Computed values

Hf3Bi2Sb (Cmcm), (010) surface by r²SCAN+rVV10 => specific surface energy 0.93 J/m^2
(0001)-oriented rhombohedral BiMgO3 surface (#146) by DFT (r2SCAN) => specific surface energy 0.58 J/m^2
(11-22)-oriented hexagonal C6O3N6 surface (#176) by r²SCAN+D4 => specific surface energy 0.09 J/m^2
(100)-oriented tetragonal SrCu2O2 surface (#141) by DFT (r2SCAN) (remark: may be polar) => specific surface energy 0.96 J/m^2
Zr4MnCu (I422), (321) surface by DFT (r2SCAN) => specific surface energy 1.77 J/m^2
(101)-oriented monoclinic P4O7Se surface (#14) by r²SCAN+rVV10 => specific surface energy 0.14 J/m^2
(010)-oriented monoclinic KSbB2O6 surface (#9) by DFT (r2SCAN) => specific surface energy 1.00 J/m^2
(110)-oriented cubic Rb2LiSbCl6 surface (#225) by DFT (r2SCAN) => specific surface energy 0.17 J/m^2